Calculated properties

| formula | space group | system | method | remark | result |
|---|---|---|---|---|---|
| diamond cubic elemental silicon | Fd-3m, No. 227 | indium-oxygen pair (In_{Si}–O_{i}), charge 0, Cs symmetry, local vibrational mode: the 2nd highest of 2, mostly of atoms other than the defect's O | DFT (r2SCAN) | - | harmonic vibrational frequency 615 1/cm; vibrational wavenumber in the harmonic approximation using a cell with 64 sites and a single k point 623 1/cm; harmonic LVM frequency with the defect's ¹⁶O replaced by ¹⁸O 613 1/cm |
| 4H-SiC | P63mc | Ga on Si's site next to a vacancy of C, on the hexagonal site of Si and the quasi-cubic site of C, net spin 0 μB at charge +1 and 1 μB at charge 0 | hybrid DFT (HSE06) | such values missed their lab check | relaxation energy in charge state +1, from the equilibrium geometry of charge state 0 0.51 eV; dimensionless Huang–Rhys coupling constant S for the defect relaxing in charge state +1 from its charge 0 geometry 11; effective phonon energy ħΩ in charge state +1, along the +1/0 configuration coordinate 42 meV; relaxation energy in charge state 0, from the equilibrium geometry of charge state +1 0.46 eV; dimensionless Huang–Rhys coupling constant S for the defect relaxing in charge state 0 from its charge +1 geometry 10; effective phonon energy ħΩ in charge state 0, along the +1/0 configuration coordinate 41 meV |
| ordered Hf0.5Zr0.5O2 | Cmmm, No. 65 | tungsten replacing hafnium (W_{Hf}) | DD-RSH-CAM | this charge state isn't settled | nearest-neighbour distance dNN of W (neighbour: O), charge -1 2.12 Å; displacement of W from the lattice site in charge state -1 0.00 Å; nearest-neighbour distance dNN of W (neighbour: O), charge -2 2.06 Å; displacement of W from the lattice site in charge state -2 0.01 Å |
| Si2N2O in non-crystalline form | - | reaction Si-O + HBr → Si-Br + H-O of one molecule with one Si-O bond, at one 1.6 Å bond picked as typical, with the attacked Si bonded to 3 O and 1 N, and the leaving O to 2 Si at an angle of 145° to the bond | PBE0-D3(BJ) on r²SCAN+rVV10 geometries | the same calculation in r2SCAN+rVV10 missed its lab check on reaction energies; a learned potential made the glass; other bonds change too; the attacked bond doesn't fully break | reaction energy ΔE referenced to the isolated molecule and the bare glass, negative if favorable 1.95 eV |
| gas-phase reaction Nb(NMe2)5 → NbH(NMe2)4 + MeN=CH2 | - | - | ωB97M(2)//PBE0-D3(BJ) | not checked against measurements; the saddle lies below the separated products | single-step barrier height in enthalpy at 298 K 149.3 kJ/mol |
| the reaction AlH* → Al* + H* on Cu(111) | - | - | r²SCAN+rVV10//rev-vdW-DF2 | this method puts whole depositions too far uphill | reaction energy for separately adsorbed reactants and products 0.21 eV |
| titanium (Ti) | P63/mmc, No. 194 | I2 stacking fault on (0001), under 2% compressive biaxial strain in the plane | DFT (r2SCAN) | not checked against measurements | planar fault energy 331 mJ/m² |
| O2 as a molecular interstitial in a low-density model of amorphous InGaZnO4 at 5.24 g/cm³ | - | at a site beside a void where it rests at charge 0 as a triplet O2 molecule, with O bonded to no metal, and O bonded to no metal | DD-PBE0 | a learned potential made the glass; not checked against measurements, and a related check on crystals missed; one site in one model; includes a lasting rearrangement of the glass | effective two-electron correlation energy (U_eff) 0.33 eV |
| alpha-gallia | R-3c, No. 167 | aluminum replacing gallium (Al_{Ga}), neutral, averaged over directions | r²SCAN + T-matrix and Boltzmann transport | this method missed its lab check | κL at room temperature with 1 × 10¹⁷ defects/cm³ 16.3 W m-1 K-1; phononic thermal conductivity at room temperature with 1 × 10¹⁸ defects per cubic centimeter 16.3 W m-1 K-1; phonon thermal conductivity at room temperature and a defect density of 1 × 10¹⁹ cm⁻³ 16.3 W m-1 K-1; κph (T = 300 K, N_def = 1 × 10²⁰ cm⁻³) 15.9 W m-1 K-1; lattice thermal conductivity at room temperature for a defect concentration of 1 × 10²¹ cm⁻³ 13.5 W m-1 K-1 |
| CH3 on TiN(111) with surface NH groups at full coverage in the next nitrogen lattice positions | - | coverage 1.08 per nm², intact | rev-vdW-DF2 | not checked against measurements; an idealized termination; at best metastable, as a reacted form is lower in r2SCAN+rVV10; a bond of the surface opens | electronic adsorption energy ΔE_ads, exothermic negative -1.58 eV |
| perovskite phase of BaSnO3 | - | (110) film at -2% biaxial strain, space group Cmmm, pseudocubic axes a ≤ b | r²SCAN+rVV10 | this method missed its lab check; functionals give different space groups; r2SCAN+rVV10 missed a lab check of how strain shifts anatase's soft mode | soft-mode frequency along the a axis 132 1/cm; b-axis soft-mode frequency 132 1/cm; soft-mode frequency along the c axis 144 1/cm; relative contribution of the soft mode to the lattice dielectric constant along a 0.18; soft-mode fraction of the ionic dielectric tensor component ε_ion,bb 0.18; soft-mode share of the c-axis lattice permittivity 0.27 |
| CH3CH2C adsorbed on Ru(0001) | - | - | rev-vdW-DF2 | - | net QTAIM charge on the adsorbate -0.42 e; ΔΦ (after minus before adsorption) at one adsorbate per 1.02 nm² -0.42 eV; highest harmonic wavenumber of the adsorbate 3012 1/cm |
| a single Cu adatom at a close-packed step of Ag(100) | - | - | transition-state theory on r²SCAN+rVV10 | this method missed its lab check on barriers; the prefactor is assumed, and may be tenfold off | single-path rate of adatom descent at the step via atomic exchange at 25 °C 5.2e+06 s⁻¹; single-path rate of adatom descent at the step via atomic exchange at 100 °C 7.7e+07 s⁻¹; single-path rate of adatom descent at the step via atomic exchange at 250 °C 1.7e+09 s⁻¹; single-path rate of adatom descent at the step via atomic exchange at 400 °C 9.3e+09 s⁻¹ |
| m-hafnium dioxide | - | gold replacing hafnium (Au_{Hf}), charge -3, atom: Hf with 7 O at 1.96 to 2.37 Å and 1 Au at 2.81 Å, 2.8 Å from the defect | r²SCAN ΔSCF | such values missed their lab check, which had only other elements; the frozen core may make Hf's shifts 10 to 20% too large | ΔBE(Hf 4f) vs. defect-free bulk -0.75 eV; initial-state component of the hafnium 4f XPS chemical shift, referenced to the defect-free host -0.62 eV; core-hole screening component of the hafnium 4f XPS chemical shift vs. the defect-free crystal -0.13 eV |
| zinc-blende GaAs | F-43m | Ge on Ga's site, charge +1, no free-carrier scattering, 1e20 defects/cm³ | r²SCAN + T-matrix and Boltzmann transport | this method missed its lab check on dopants that give free carriers; the defect's scattering is probably a little low | κ_lat(200 K) 63.6 W m-1 K-1; κ_lat(400 K) 29.1 W m-1 K-1; κ_lat(600 K) 18.3 W m-1 K-1 |
| gaseous Cu(vtms)⁻ | - | singlet, in loosely held pieces, anion of: (vinyltrimethylsilane)copper | ωB97M-V//ωB97X-D3(BJ) | - | singlet–triplet electronic energy gap (ET − ES) 0.54 eV |